First-principles data

| formula | space group | method | work function [eV] |
|---|---|---|---|
| (2 0 1̄)-oriented Hf₃CuGa₃ surface | C2/m | r²SCAN | 3.56 |